Simulation summary

Q: What does DFT-r2SCAN give for monoclinic Ca3Ag2Zn7 [C2/m]?
A: The unit-cell parameter a is 9.465 angstrom, the b-axis lattice constant is 5.464 angstrom and the cell length c is 9.343 angstrom.

Q: What does DFT-PBEsol give for the (010) facet of monoclinic SrRhBi [P2_1/m] (film thickness 9.0 Å)?
A: The near-Fermi-level density of states (DOS, window half-width ≈ 0.2 eV) is 0.847 states/eV per atom.

Q: What does AM05 give for a neutral hydrogen interstitial (H_i) in tetragonal RuPt2 [I4/mmm] (periodic cell with 27 atoms)?
A: The near-Fermi-level density of states (DOS, window half-width ≈ 0.4 eV) is 1.325 states/eV per atom.

Task: estimate the DFT-HSE06 result for the (10-10) surface of Zr2Ni4ZnAl [P-3m1] (3.5 Å film).
Answer: near-Fermi-level density of states (DOS, window half-width ≈ 0.2 eV) 0.573 states/eV per atom

Q: What does DFT-PBEsol give for trigonal CaPtSn [P31m]?
A: The near-Fermi-level density of states (DOS, window half-width ≈ 0.4 eV) is 0.482 states/eV per atom.

Task: estimate the DFT (LDA) result for the (11-20) surface of CoNiCu2 [R3m] (3.7 Å film).
Answer: net spin moment 0.61 Bohr magnetons per atom

Task: estimate the DFT-HSE06 result for the (110) facet of tetragonal Fe4CoAl [P4/mmm] (film thickness 7.9 Å).
Answer: calculated bandgap 0.00 eV

Task: estimate the r²SCAN+SOC result for the (11-20) facet of rhombohedral La2RhSe [R-3m] (film thickness 6.2 Å) (remark: doubtful: it includes the strain energy of another functional's geometry).
Answer: surface energy σ 1.06 J/m^2

Q: What does vdW-DF3-opt1 give for tetragonal Ni12Sn3Bi [P4/mmm]?
A: The near-Fermi-level density of states (DOS, window half-width ≈ 0.4 eV) is 0.624 states/eV per atom.

Task: estimate the HSE06+D3(BJ) result for rhombohedral Cu2MoBr6 [R-3] (remark: doubtful).
Answer: calculated bandgap 0.30 eV

Task: estimate the DFT-r2SCAN result for Ti3SnH [Pm-3m].
Answer: near-Fermi-level density of states (DOS, window half-width ≈ 0.4 eV) 0.944 states/eV per atom

Q: What does PBEsol+DMFT give for A15 V3Pd [Pm-3n]?
A: The largest screened d-shell local moment in the paramagnetic phase is 0.424 μ_B and the maximum equal-time d-shell moment is 1.966 μ_B.

Q: What does DFT-r2SCAN give for the (110) facet of tetragonal Y3Ru2Zn [P4/mmm] (film thickness 7.2 Å)?
A: The surface energy σ is 1.49 J/m^2.

Task: estimate the DFT-HSE06 result for a neutral Al vacancy in PtZn2Al [P63/mmc] (32-atom cell).
Answer: near-Fermi-level density of states (DOS, window half-width ≈ 0.4 eV) 0.226 states/eV per atom

Task: estimate the rMS-RPBEl result for a substitutional indium impurity at the tin site (In_Sn) in monoclinic Ca2Pt2Sn [C2/m] (1/6 substitution) (remark: doubtful: it includes the strain energy of another functional's geometry).
Answer: substitution energy E_sub 0.40 eV

Task: estimate the DFT-HSE06 result for the (100) surface of In2GaAs3 [Cmc21] (12.3 Å film).
Answer: calculated direct band gap 1.421 eV

Q: What does DFT-HSE06 give for tetragonal HfAg [P4/nmm] (remark: doubtful: it includes the strain energy of another functional's geometry)?
A: The E_form is -0.10 eV/atom.

Task: estimate the DFT-HSE06 result for a neutral N vacancy (next to 6 Sc) in Sc3In2GaN6 [P-3m1] (36-atom cell).
Answer: calculated energy separation between the highest filled and lowest empty states 0.000 eV

Q: What does RS-DDH give for a substitutional fluorine impurity at the chlorine site (F_Cl) in cubic potassium hexachloromanganate(IV) [Fm-3m] (1/24 substitution) (remark: doubtful)?
A: The calculated widest gap in the density of states around EF is 2.662 eV.

Task: estimate the PET-OMAD-S (machine-learned potential) result for the (010) facet of monoclinic Zr2RhAu6 [C2/m] (film thickness 5.8 Å).
Answer: surface energy σ 1.71 J/m^2

Q: What does DFT-HSE06 give for the (010) facet of monoclinic CrPtNi3 [C2/m] (film thickness 3.6 Å)?
A: The calculated bandgap is 0.00 eV.

Task: estimate the DFT-HSE06 result for a neutral tellurium vacancy defect (v_Te) in tetragonal USbTe [P4/nmm] (periodic cell with 24 atoms).
Answer: near-Fermi-level density of states (DOS, window half-width ≈ 0.4 eV) 0.364 states/eV per atom, near-EF spin polarization 48.75 %, net spin magnetisation per cell 23.48 μ_B and maximum local spin moment 2.698 μ_B

Task: estimate the PET-OMat-S (machine-learned potential) result for a substitutional zinc impurity at the manganese site (Zn_Mn) in hexagonal MnCoGe [P6_3/mmc] (1/12 substitution).
Answer: substitution energy E_sub 0.65 eV

Task: estimate the r²SCAN+rVV10 result for the (100) facet of monoclinic FePd6Zn5 [C2/m] (film thickness 6.5 Å).
Answer: work function φ 4.76 eV

Task: estimate the DFT-HSE06 result for a substitutional selenium impurity at the oxygen site (Se_O) (next to 1 Ge and 1 Hf) in trigonal Sr3HfGe2O9 [P-3m1] (1/27 substitution).
Answer: calculated widest gap in the density of states around EF 3.589 eV and calculated energy separation between the highest filled and lowest empty states 3.589 eV

Q: What does DFT-PBEsol give for a substitutional tungsten impurity at the tantalum site (W_Ta) (10-fold site) in monoclinic Ta2RuSi2 [C2/m] (1/12 substitution)?
A: The near-Fermi-level density of states (DOS, window half-width ≈ 0.4 eV) is 0.463 states/eV per atom.

Task: estimate the DFT-r2SCAN result for a neutral H vacancy (site 2 of 2) in RbH4VO2F4 [C2/c] (24-atom cell, from the pure elements).
Answer: formation energy E_f 1.16 eV

Task: estimate the DFT-HSE06 result for the (101) facet of tetragonal Sr5AgZn4 [P4/mmm] (film thickness 7.5 Å).
Answer: calculated bandgap 0.00 eV

Task: estimate the HSEsol result for the (110) facet of cubic Ru2GeSi [Fm-3m] (film thickness 8.4 Å) (remark: doubtful: it includes the strain energy of another functional's geometry).
Answer: surface energy σ 1.94 J/m^2

Task: estimate the DFT (LDA) result for TaWMo3N5 [P3m1].
Answer: near-Fermi-level density of states (DOS, window half-width ≈ 0.4 eV) 0.504 states/eV per atom

Q: What does DFT (LDA) give for a substitutional bromine impurity at the selenium site (Br_Se) (site 2 of 4) in monoclinic Ti3Te2Se2 [Pm] (25% Br-doped)?
A: The near-Fermi-level density of states (DOS, window half-width ≈ 0.4 eV) is 0.739 states/eV per atom.

Task: estimate the rMS-RPBEl result for a neutral Na-on-Ba antisite (site 1 of 2) in NaBa3Ru2O9 [P-3m1] (30-atom cell).
Answer: near-Fermi-level density of states (DOS, window half-width ≈ 0.4 eV) 0.601 states/eV per atom